{"compound": "Heusler NbCo2Al", "space_group": "Fm-3m", "system": "(110) surface, 6.3 Å film", "method": "PBEsol+DMFT", "calculated bandgap [eV]": 0.00}
{"compound": "Mg6Ir", "space_group": "Cmcm", "method": "DFT (LDA)", "average DOS within approximately ±0.4 eV of the Fermi level [states/eV per atom]": 0.444}
{"compound": "Sr3Sc4O9", "space_group": "R3", "system": "substitutional Cd impurity at the Sc site (Cd_{Sc}) (site 2 of 4), 1 in every 8 substituted", "method": "DFT (PBEsol)", "ΔE_sub [eV]": 7.80}
{"compound": "(001)-oriented Mo3Zn2N surface", "space_group": "P4132", "system": "8.4 Å thick film", "method": "DFT (PBEsol)", "γ_surf [J/m2]": 2.68}
{"compound": "PbO2", "space_group": "Pnma", "method": "DFT (LDA)", "remark": "doubtful: the average over energy may be far from the value at the Fermi level itself, and can even change the other way", "average DOS within approximately ±0.4 eV of the Fermi level [states/eV per atom]": 0.529}
{"compound": "YPtNi", "space_group": "P-62m", "method": "r2SCAN+rVV10", "average DOS within approximately ±0.2 eV of the Fermi level [states/eV per atom]": 0.532}
{"compound": "Cu2HgGeSe2Te2", "space_group": "Fmm2", "system": "(110) surface, 6.0 Å film", "method": "DFT (r2SCAN)", "mean NN distance [angstrom]": 2.397, "slab thickness between the outermost nuclei [angstrom]": 6.175, "min. internuclear distance [angstrom]": 2.286}
{"compound": "(100)-oriented SrMg2Ag4 surface", "space_group": "I4/mmm", "system": "10.7 Å thick film", "method": "DFT (r2SCAN)", "γ_surf [J/m2]": 0.98}
{"compound": "La3Au2Si4", "space_group": "C2/m", "system": "(010) surface, 8.5 Å film", "method": "DFT (r2SCAN)", "work function φ [eV]": 3.40}
{"compound": "(010)-oriented W2NiB2 surface", "space_group": "Immm", "system": "9.1 Å thick film", "method": "DFT (r2SCAN)", "γ_surf [J/m2]": 3.28}
{"compound": "La2GeMoO8", "space_group": "I-4", "system": "substitutional In impurity at the Ge site (In_{Ge}), 1 in every 5 substituted", "method": "DFT (r2SCAN)", "lattice parameter a [angstrom]": 5.312, "lattice constant c [angstrom]": 11.75, "mean distance between the dopant and its 4 nearest neighbours [angstrom]": 2.084, "change in cell volume per atom [%]": 1.168}
{"compound": "TiAl2", "space_group": "Cmmm", "system": "substitutional vanadium impurity at the Ti site, 1 in every 12 substituted", "method": "DFT (r2SCAN)", "ΔE_sub [eV]": 0.65}
{"compound": "CsBeBr3", "space_group": "R3m", "system": "substitutional Se impurity at the Br site (Se_{Br}), 1 in every 27 substituted", "method": "r2SCAN0", "calculated largest energy gap near the Fermi level [eV]": 3.027, "calculated energy gap between occupied and unoccupied states [eV]": 2.829, "total spin magnetic moment of the cell [μB]": 1, "maximum site-projected spin moment [μB]": 0.531}
{"compound": "BaIr2In5", "space_group": "Immm", "method": "DFT (LDA)", "remark": "doubtful: it includes the strain energy of another functional's geometry", "formation energy per atom [eV per atom]": -0.28}
{"compound": "Sn5PbO8", "space_group": "P-1", "method": "mBJ", "average electron effective mass [m0]": 1.05}
{"compound": "Ba2Ag2Al2Ga3Sn", "space_group": "C2", "method": "SevenNet-l3i5 (machine-learned potential)", "bulk modulus K [GPa]": 49}
{"compound": "4H-Ge", "space_group": "P63/mmc", "system": "Be at a substitutional site (Be_{Ge}) (site 2 of 2), 1 in every 32 substituted", "method": "DFT (r2SCAN)", "lattice parameter a [angstrom]": 3.970, "lattice constant c [angstrom]": 13.15, "mean distance between the dopant and its 4 nearest neighbours [angstrom]": 2.272, "change in cell volume per atom [%]": -1.576}
{"compound": "(101)-oriented Cu2CoBr4 surface", "space_group": "I-42m", "system": "4.9 Å thick film", "method": "DFT (PBEsol)", "γ_surf [J/m2]": 0.13}
{"compound": "Ba3Cr2S6", "space_group": "R-3c", "system": "N substituting for S, 1 in 24", "method": "hybrid DFT (HSE06)", "remark": "not the ground state", "calculated largest energy gap near the Fermi level [eV]": 1.777, "calculated energy gap between occupied and unoccupied states [eV]": 1.777, "total spin magnetic moment of the cell [μB]": 23, "maximum site-projected spin moment [μB]": 3.640}
{"compound": "Y6AgAuZn4", "space_group": "I4/mmm", "method": "r2SCAN+rVV10", "volume per atom [A^3/atom]": 22.6}
{"compound": "(100)-oriented Y3Sc7 surface", "space_group": "C2/m", "system": "8.3 Å thick film", "method": "r2SCAN+D3(BJ)-ATM", "average DOS within approximately ±0.2 eV of the Fermi level [states/eV per atom]": 2.009}
{"compound": "(101)-oriented t-HfO2 surface", "system": "8.8 Å thick film", "method": "DFT (r2SCAN)", "electron affinity [eV]": 2.24, "expt.": "HfO2 (phase not stated): electron affinity = 2.5 eV"}
{"compound": "YZrSe3", "space_group": "P-1", "system": "neutral Y vacancy (V_{Y}), supercell of 30 atoms", "method": "DFT (PBEsol)", "average DOS within approximately ±0.4 eV of the Fermi level [states/eV per atom]": 0.365}
{"compound": "Sr2IrCu3Ga4", "space_group": "P-4m2", "system": "neutral Sr vacancy (V_{Sr}), 30-atom simulation cell, with respect to the elemental phases", "method": "N12", "remark": "doubtful: it includes the strain energy of another functional's geometry", "formation energy [eV]": 3.33}